Simulation summary

1. the reaction HCOOH* → CHOH* + O* on Ru(10-15) precovered with 1.2 dmbd per nm², 1.69 nm² cell, dmbd: 2,3-dimethylbutadiene: rev-vdW-DF2 (remark: this method missed its lab check on clean surfaces' barriers; any barrier to entering the layer is left out) transition-state energy referenced to the vapor-phase reactant -0.57 eV
2. reaction Ir(EtCp)(chd)* → Ir(cyclo[CH2CHCHCHCHCH])(EtCp)* + H* on Ir(111) precovered with 1.2 (EtCp) per nm², 1.61 nm² cell, chd: 1,3-cyclohexadiene: r2SCAN+rVV10//rev-vdW-DF2 (remark: the same calculation in rev-vdW-DF2 missed its lab check on clean surfaces' barriers; any barrier to entering the layer is left out) transition-state energy referenced to the vapor-phase reactant -0.52 eV
3. reaction Rh(acac)(cod)* → Rh(CH3C(O)CHC(CH2)O)(cod)* + H* on Rh(211) precovered with 5.6 Al per nm², 1.78 nm² cell, acac: acetylacetonate, cod: 1,5-cyclooctadiene: RPBE//rev-vdW-DF2 transition-state energy referenced to the vapor-phase reactant 0.16 eV
4. reaction MoCp(CO)2(NO)* → MoCp(CO)(NO)* + CO* on Mo(321) precovered with 10.8 H per nm², surface cell area 1.67 nm²: r2SCAN+rVV10//rev-vdW-DF2 (remark: the same calculation in rev-vdW-DF2 missed its lab check on clean surfaces' barriers) transition-state energy referenced to the vapor-phase reactant -4.98 eV, transition-state energy relative to that on the clean surface, both referenced to the gas phase 1.52 eV